Simulation summary

Ca2CoSn2 (space group C2/m, monoclinic) by r²SCAN => n(Co 3d) per atom summed over filled states 7.8, centre of gravity of the occupied Co 3d states with respect to the Fermi energy -2.34 eV, n(Sn 5s) per atom summed over filled states 1.6, centre of gravity of the occupied Sn 5s states with respect to the Fermi energy -7.37 eV, n(Sn 5p) per atom summed over filled states 3.7, centre of gravity of the occupied Sn 5p states with respect to the Fermi energy -2.12 eV